First-principles data

r2SCAN+U gives NaNiOsO4 [P2/c] a largest atomic moment of 1.64 μB, a magnetisation of 0.00 T and a lead of parallel spins over the best other order of -66.9 meV per magnetic atom.
r2SCAN+rVV10 gives BaHgS2 [Pmc2_1] an energy of formation of -1.4 eV per atom.
r2SCAN+rVV10 predicts that wurtzite InSb has a bulk modulus of 46 GPa. As measured, InSb (zincblende, F-43m) has a bulk modulus of 47.4 GPa.
HSE06 predicts that K2AgSb [Cmcm] has a computed least direct gap of 1.94 eV.
r2SCAN gives Si4ON4 [Pmm2] an energy of formation of -1.4 eV per atom.
r2SCANh gives BaBeGe2S6 [C2] a computed band gap of 3.0 eV.
PBE gives La2Cr3Au9 [P-4m2] a net moment of 0.3 μB per atom.
PBE predicts that Ag3V3O8 [P-3] has a volume of 14 Å³ per atom.
PBE predicts that TmCoNi3B4 [Pmm2] (spin polarization neglected) has a volume of 10 Å³ per atom.
r2SCAN predicts that La10Pb5I2 [Cm] has a density of 7.67 g/cm³, an energy above competing phases of 9 meV/atom, a cohesive energy of 4.18 eV/atom and a states at Fermi level of 0.58 per eV per atom.
HSE06 gives Cd2SnSe4 [P222_1] a computed band gap of 1.7 eV.
r2SCAN predicts that KYGeS4 [P21] has an energy of formation of -1.5 eV per atom.
PBE gives ScCo3B2 [P6/mmm] a shear modulus of 131.5 GPa and a Young's modulus of 330 GPa.
r2SCAN gives Zr5MnSb3 [P-62m] a volume of 21 Å³ per atom.
PBE gives FeAuSeI [I2_12_12_1] a volume of 29 Å³ per atom.
r2SCAN predicts that Na2FeF4 [Pbam] has a density of 3.45 g/cm³, an energy above competing phases of 27 meV/atom and a cohesive energy of 4.20 eV/atom.
the Bethe-Salpeter equation (on r2SCAN's bands) predicts that Rb2LiYF6 [Fm-3m] (gap: HSE06) has a binding energy of the lowest singlet exciton by the Bethe-Salpeter equation of 2.242 eV, a height of the first bright exciton above the lowest singlet of 169 meV, a total oscillator strength of the first bright exciton of 0.68 per nm³, a best-polarised oscillator strength of the first bright exciton of 0.7 per nm³ and a height of the lowest singlet exciton above the lowest triplet of 321.3 meV.
PBE predicts that Zr2Be4H3 [P-6m2] has an energy of formation of -0.3 eV per atom.
r2SCAN+U predicts that MnFeVO6 [P2_1] has a net moment of 0.0 μB per atom.
r2SCAN predicts that double perovskite Ba2CdWO6 [Fm-3m] has an electronic permittivity by r2SCAN of 4.44.
r2SCAN predicts that La2Au2Sn [P4/mbm] has a net moment of 0.0 μB per atom.
r2SCAN+U gives Tl3NiF5 [Pmm2] a largest atomic moment of 1.73 μB, a magnetisation of 0.00 T and a lead of parallel spins over the best other order of -44 meV per magnetic atom.
r2SCAN gives LiCaBi [P6_3/mmc] a net moment of 0.0 μB per atom.
G0W0@r2SCAN, before the exciton predicts that alpha-BiB3O6 [C2] has a computed band gap by G0W0, before the exciton of 6.38 eV.